Calculated properties

| crystal | symmetry | case | experiment | method | remark | E_f [eV per atom] |
|---|---|---|---|---|---|---|
| WMoTe4 | Pm | - | - | PBE | doubtful: it includes the strain energy of another functional's geometry | -0.2 |
| MoSTe | R3m, No. 160 | two-dimensional crystal, layer count 1 | - | r2SCAN+D3(BJ) | - | -0.5 |
| IrPtGeSi | Pmn2_1, No. 31 | - | - | PBEsol | - | -0.6 |
| Nb4AsP3 | C2, No. 5 | - | - | PBEsol | doubtful: it includes the strain energy of another functional's geometry | -1.0 |
| Ta2NbC3 | Immm, No. 71 | - | - | PET-OMAD-S (machine-learned potential) | - | -0.7 |
| BaPd2PAs | P4mm, No. 99 | - | - | PET-OMAD-S (machine-learned potential) | - | -0.8 |
| Bi3SbAs2Se3Te6 | - | sheet | - | PBEsol | - | -0.1 |
| Mg2Al3InS8 | R-3m | - | - | LDA | doubtful: it includes the strain energy of another functional's geometry | -1.2 |
| BN | P-6m2 | - | BN (hexagonal, P63/mmc): formation enthalpy -59.97 kcal/mol, or -1.3 eV/atom (298 K, fluorine combustion calorimetry) | SevenNet-0 (machine-learned potential) | doubtful: it includes the strain energy of another functional's geometry | -1.3 |
| CoNiP2 | Pmma, No. 51 | - | - | PBEsol | - | -0.5 |
| Al3BN4 | - | two-dimensional crystal | - | PBE+D3 | - | -0.8 |
| WMo2S3Se3 | Cm, No. 8 | - | - | PBE | doubtful: it includes the strain energy of another functional's geometry | -0.8 |
| CsAgO | I4/mmm, No. 139 | - | - | LDA | - | -0.9 |
| SnPtSe4 | P2/m, No. 10 | two-dimensional crystal, layer count 1 | - | r2SCAN+SOC | doubtful: it includes the strain energy of another functional's geometry | -0.4 |
| CuH2 | P42/mnm | - | - | PET-MAD-S 1.6 (machine-learned potential) | - | 0.3 |
| In2TaSbO8 | Cm, No. 8 | - | - | SevenNet-0+D3(BJ) (machine-learned potential) | - | -1.9 |
| Ag4Li3Zn | Im-3m, No. 229 | - | - | PET-OMat-S (machine-learned potential) | - | -0.2 |
| CaMg2P2O8 | R3m, No. 160 | - | - | LDA | doubtful: it includes the strain energy of another functional's geometry | -2.9 |
| SnSiGeO6 | P1 | - | - | SevenNet-0 (machine-learned potential) | - | -2.0 |
| Sn4S5Se3 | R3m, No. 160 | - | - | r2SCAN | - | -0.5 |
| Cs3AlO3 | P21/c | - | - | r2SCAN | doubtful: it includes the strain energy of another functional's geometry | -2.1 |
| BaSrTiVO6 | Pmmm, No. 47 | - | - | PBE | - | -2.9 |
| YTaMo4 | F-43m, No. 216 | - | - | PBE | - | 0.1 |
| Ni2SbAs | P-6m2, No. 187 | - | - | PBEsol | - | -0.3 |